Cmcm TiSi2(010) on Cmcm HfSi2(001), fit 4 by r2SCAN+rVV10 => work per unit area to separate the interface into two free surfaces 2.89 J/m2, shortest interatomic distance across the interface 2.46 Å, contact potential difference -0.779 eV
YIr2 (110) on Sb2S3 (101), coincidence cell 2 by r2SCAN+rVV10 (remark: this method failed a lab check: work of separation) => work per unit area to separate the interface into two free surfaces 2.30 J/m2
Fm-3m MnSe(100) on Cmc21 K2Se3(010) by r2SCAN+rVV10 => work per unit area to separate the interface into two free surfaces 0.556 J/m2, shortest interatomic distance across the interface 2.78 Å, dipole-induced potential shift at the interface 2.15 eV
YCu5 (10-10) on cubic TaN (100) by r2SCAN+rVV10 => work per unit area to separate the interface into two free surfaces 2.51 J/m2, shortest interatomic distance across the interface 2.06 Å, contact potential difference 0.476 eV
rhombohedral InSe (0001) on MgO (100) by r2SCAN+rVV10 => work per unit area to separate the interface into two free surfaces 0.291 J/m2, shortest interatomic distance across the interface 3.21 Å, dipole-induced potential shift at the interface 0.286 eV
Bi (0001) on PaN (111) by r2SCAN+rVV10 => work per unit area to separate the interface into two free surfaces 2.01 J/m2, shortest interatomic distance across the interface 3.27 Å, contact potential difference 1.00 eV
BaMg2Sb2 (0001) on ScTaO4 (010) by r2SCAN+rVV10 => work per unit area to separate the interface into two free surfaces 0.775 J/m2, shortest interatomic distance across the interface 2.04 Å, dipole-induced potential shift at the interface 0.589 eV
Au (111)–ZrO2 (100) (polar orthorhombic hafnia type) interface by r2SCAN+rVV10 (remark: this method failed a lab check: a work of adhesion's change between two substrates) => reversible work per unit area to separate the interface into two free surfaces 0.640 J/m2, adhesion work (no more than twice the surface energy of the metal) 0.635 J/m2, wetting angle 119 degrees
TaO2 (100) on MgPd (111) by r2SCAN+rVV10 => work per unit area to separate the interface into two free surfaces 1.47 J/m2, shortest interatomic distance across the interface 1.93 Å, contact potential difference 0.0558 eV
Au (111) on BaSb2O6 (10-11) by r2SCAN+rVV10 (remark: this method failed a lab check: work of separation) => work per unit area to separate the interface into two free surfaces 0.742 J/m2
Cu (111) on BeSe (111)A, coincidence cell 3 by r2SCAN+rVV10 (remark: this method failed a lab check: work of separation) => work per unit area to separate the interface into two free surfaces 1.00 J/m2
ThP (100) on LaZn5 (10-10) by r2SCAN+rVV10 => work per unit area to separate the interface into two free surfaces 1.86 J/m2, shortest interatomic distance across the interface 2.34 Å, contact potential difference -1.27 eV
Fm-3m Al(110) on Immm V3B4(110) by r2SCAN+rVV10 => work per unit area to separate the interface into two free surfaces 2.95 J/m2, shortest interatomic distance across the interface 2.14 Å, contact potential difference -0.686 eV
V3S (110) on InSb (110) by r2SCAN+rVV10 (remark: this method failed a lab check: work of separation) => work per unit area to separate the interface into two free surfaces 1.47 J/m2
Sc2Se3 (001) on CaF2 (110) by r2SCAN+rVV10 => work per unit area to separate the interface into two free surfaces 0.796 J/m2, shortest interatomic distance across the interface 1.97 Å, dipole-induced potential shift at the interface 1.87 eV
R3m MoS2(0001) on P-4m2 AlInAs2(112) [zincblende (110)] by r2SCAN+rVV10 => work per unit area to separate the interface into two free surfaces 0.248 J/m2, shortest interatomic distance across the interface 3.31 Å, dipole-induced potential shift at the interface 0.133 eV
BaS (100) on HfSiO4 (110) by r2SCAN+rVV10 => work per unit area to separate the interface into two free surfaces 0.361 J/m2, shortest interatomic distance across the interface 2.84 Å, dipole-induced potential shift at the interface -0.327 eV
I4/mmm Ba2HfS4(001) on R-3 MgTiO3(10-14) by r2SCAN+rVV10 => work per unit area to separate the interface into two free surfaces 0.736 J/m2, shortest interatomic distance across the interface 2.48 Å, dipole-induced potential shift at the interface -0.788 eV
YZn (110) on GaAs (110) by r2SCAN+rVV10 (remark: this method failed a lab check: work of separation) => work per unit area to separate the interface into two free surfaces 1.89 J/m2
Fm-3m Ar(111) on R-3m GaGeTe(0001) by r2SCAN+rVV10 => work per unit area to separate the interface into two free surfaces 0.126 J/m2, shortest interatomic distance across the interface 3.93 Å, dipole-induced potential shift at the interface -0.0927 eV
Au (111) on NbRu (101) by r2SCAN+rVV10 => work per unit area to separate the interface into two free surfaces 3.31 J/m2, shortest interatomic distance across the interface 2.71 Å, contact potential difference 0.862 eV
P4/nmm LaOCl(001) on F-43m InP(100) by r2SCAN+rVV10 => work per unit area to separate the interface into two free surfaces 0.619 J/m2, shortest interatomic distance across the interface 2.82 Å, dipole-induced potential shift at the interface 0.126 eV
Im-3m Li(110) on P-6m2 MoC(11-20) by r2SCAN+rVV10 => work per unit area to separate the interface into two free surfaces 2.42 J/m2, shortest interatomic distance across the interface 2.24 Å, contact potential difference -1.03 eV
LiTa3O8 (110) on BaTe (100) by r2SCAN+rVV10 => work per unit area to separate the interface into two free surfaces 0.528 J/m2, shortest interatomic distance across the interface 2.63 Å, dipole-induced potential shift at the interface -0.514 eV